compound  case  method  remark  result
thermal Mo ALD on Mo(321) with Mo((CH3)3CN)2(N(CH3)2)2 as the precursor and then SiH4 as the co-reactant  doses: 10 Pa for 2 s then 100 Pa for 10 s, with 5 s purges  a mean-field microkinetic model on optB88-vdW//rev-vdW-DF2 (worse than guessing on published processes)  this model missed its lab check; every site acts as a step edge in the model; the model has no sink for the precursor's carbon, so any that stays limits growth; saturation is unsure, as dense layers rebuild the surface; no growth of Mo, with solid Si3N4 favoured; that may be false, as this functional puts deposition too far uphill  net Mo growth per cycle at 100 °C 0.00 atoms/nm²; net Mo growth per cycle at 200 °C 0.00 atoms/nm²
thermal ALD cycle MoI4 → purge → SiH4 → purge for MoSi2 on Si-terminated MoSi2(112) of the tetragonal phase  doses: 10 Pa for 2 s then 100 Pa for 10 s, with 5 s purges  a mean-field microkinetic model on rev-vdW-DF2 (worse than guessing on published processes)  this model missed its lab check; growth from the precursor alone may be false; saturation is unsure, as dense layers rebuild the surface; no growth of MoSi2, with solid MoI2 favoured; that may be false, as this functional puts deposition too far uphill; not yet steady  net Mo growth per cycle at 100 °C 0.0099 atoms/nm²; net Si growth per cycle at 100 °C -0.0081 atoms/nm²
Mo3Si thermal ALD (substrate: Si-terminated Mo3Si(110), first pulse: Mo(N(CH3)2)4, second pulse: Si3H8)  doses: 10 Pa for 2 s then 100 Pa for 10 s, with 5 s purges  a mean-field microkinetic model on rev-vdW-DF2 (worse than guessing on published processes)  this model missed its lab check; growth from the precursor alone may be false; the model has no sink for the precursor's carbon, so any that stays limits growth; saturation is unsure, as dense layers rebuild the surface; unlimited, CVD-like growth from an endless supply of gas, off the film's composition, with solid C favoured; the precursor alone deposits more if its residues can form a compound  net Mo growth per cycle at 200 °C 0.30 atoms/nm²; net Si growth per cycle at 200 °C 0.60 atoms/nm²